Task: estimate the the study of doping limits (r2SCAN, against HSE06's band edges) result for Ag2(NO3)Br in Pnma.
Answer: n-type doping limit (E_CBM − EF) 1.74 eV and EF − EV at the p-type doping limit 0.35 eV

Task: estimate the the study of doping limits (r2SCAN+rVV10, against HSE06's band edges) result for RbCN3H4 in Pnma.
Answer: n-type doping limit (E_CBM − EF) 2.25 eV